{"compound": "Al4ZnCu", "space_group": "I422", "system": "(100) slab, 9.1 Å thick layer", "method": "GGA-PBEsol", "density of states within about 0.2 eV of the Fermi energy [states/eV per atom]": 0.392}
{"compound": "AuCa3", "space_group": "Pnma", "system": "(010) slab, 9.7 Å thick layer", "method": "r²SCAN", "remark": "doubtful", "density of states within about 0.2 eV of the Fermi energy [states/eV per atom]": 0.828}
{"compound": "CuAgTi4", "space_group": "P4/mmm", "system": "(110) slab, 8.2 Å thick layer", "method": "GGA-PBEsol", "density of states within about 0.2 eV of the Fermi energy [states/eV per atom]": 1.447}
{"compound": "PtNiZn2", "space_group": "Pmmm", "system": "(110) surface, 4.3 Å film", "method": "vdW-DF-cx", "remark": "doubtful", "density of states within about 0.2 eV of the Fermi energy [states/eV per atom]": 0.394}